Crystal	Theory	Remark	ΔE_r (each adsorbed species calculated separately) [eV]
the reaction CCHCHCHCH(C)O* → CHCHCHC* + CCHO* on Ru(10-11)	rev-vdW-DF2	not checked against measurements	-0.98